Simulation summary

Formula  Symmetry  Method  Result
CdVO3Cl  Pnma  r2SCAN+rVV10  minimum energy spacing between the highest and second-highest valence bands near the band edge 0.00 eV; m_h* along the lightest direction 4.58 m_0; hole effective mass in the heaviest direction 8.57 m_0; absolute VBM offset between spin channels 0.00 eV; splitting between the top two valence bands at the VBM 0.11 eV
Ni₁₆SnSi₁₅O₄₈  P1  r2SCAN+U  minimum energy spacing between the highest and second-highest valence bands near the band edge 0.07 eV; absolute VBM offset between spin channels 0.04 eV